compound	space group	system	theory	remark	result
RbNbCl6	R-3m	(11-20) surface, 9.6 Å film	PET-OMAD-S (machine-learned potential)	-	specific surface energy 0.02 J/m²
monoclinic CaLaFeSnO6	Pc	-	N12	not the ground state	calculated HOMO-LUMO gap 0.274 eV
orthorhombic ordered W0.2Mo0.8Ge2 (001)	Fmmm	thickness t = 11.7 Å	DFT (LDA)	-	electron work function 4.40 eV
Pb3SnSe4	Pmn21	neutral Pb-on-Se antisite (site 3 of 3), 32-atom cell, from the pure elements	DFT-PBEsol	doubtful	energy of formation 2.28 eV
KBaSb	F-43m	(110) surface, 14.4 Å film	HISS	-	calculated minimum vertical band gap 1.536 eV
tetragonal Sc3Cu2	P4/mmm	-	DFT (r2SCAN)	-	lattice parameter a 3.233 Å; lattice constant c 17.85 Å; mass per unit volume 4.664 g/cm3; mean nearest-neighbour (NN) spacing 2.840 Å; minimum atomic pair distance r_min 2.792 Å
tetragonal NiCuTe (001)	P4/nmm	thickness t = 17.3 Å	HSE03	-	DOS within ~0.2 eV of E_F 0.399 states/eV per atom
orthorhombic Fe5Ni3B4	Amm2	-	MACE-MPA-0 (machine-learned potential)	-	Debye temperature Θ_D from the average sound velocity 634.1 K